Crystal	Symmetry	Method	Result	experiment
Be₂SeS	P4̄m2	HSE06	computed minimum direct band gap 3.61 eV	-
MgGeAs2	I-42d	HSE06	computed minimum direct band gap 1.51 eV; computed band-gap energy (incl. SOC) 1.45 eV	-
YNb2O5N	P1	HSE06	computed minimum direct band gap 3.75 eV; computed band-gap energy (incl. SOC) 3.74 eV; volumetric mass density 5.58 g/cc; decomposition energy (negative if stable) 57 meV/atom	-
In₂Ga₃P₃S₃	Pmm2	HSE06	computed minimum direct band gap 2.16 eV; computed band-gap energy (incl. SOC) 2.16 eV	-
LiGe₃SbTe₅	P1	HSE06	computed minimum direct band gap 0.87 eV; computed band-gap energy (incl. SOC) 0.56 eV; volumetric mass density 5.80 g/cc; decomposition energy (negative if stable) 31 meV/atom	-
Ni₂SbAsO₆	P1̄	r2SCAN+U+rVV10	computed minimum direct band gap 2.74 eV	-
Pb₆GeO₈	F4̄3m	HSE06	computed minimum direct band gap 3.34 eV; computed band-gap energy (incl. SOC) 3.03 eV	-
InGeSe	R3̄m	HSE06	computed minimum direct band gap 0.78 eV; computed band-gap energy (incl. SOC) 0.75 eV	-
Cu₂CdIn₂Se₅	Cm	HSE06	computed minimum direct band gap 0.60 eV; computed band-gap energy (incl. SOC) 0.56 eV	-
NaFeO₂	P4₁2₁2	r2SCAN+U	computed minimum direct band gap 3.56 eV	-
Ag₂In₂GeSe₆	Cc	r2SCAN+rVV10	computed minimum direct band gap 0.77 eV	optical gap 1.59 eV (single crystal, 200 K)
Mg₄CdTe₅	I4̄	HSE06	computed minimum direct band gap 2.95 eV; computed band-gap energy (incl. SOC) 2.66 eV	-
AgCuCdSiTe₄	I4̄	HSE06+D3	computed minimum direct band gap 1.32 eV; computed band-gap energy (incl. SOC) 1.09 eV; volumetric mass density 6.04 g/cc; decomposition energy (negative if stable) 10 meV/atom	-
BaZn₂O₃	Cmc2₁	HSE06	computed minimum direct band gap 3.58 eV	-
ZnInPSe	R3m	HSE06	computed minimum direct band gap 1.77 eV; computed band-gap energy (incl. SOC) 1.70 eV	-
MgTeO₄	P2₁/c	HSE06+D3	computed minimum direct band gap 3.61 eV; computed band-gap energy (incl. SOC) 3.62 eV; volumetric mass density 5.52 g/cc; decomposition energy (negative if stable) -53 meV/atom	-